formula  symmetry  functional  remark  energy of mixing from MgZn4Se5 and MgZn4Te5 in the I-4 structure [meV/atom]
Zn₄MgTe₃Se₂  P1  r2SCAN0  doubtful: it includes the strain energy of another functional's geometry  21.63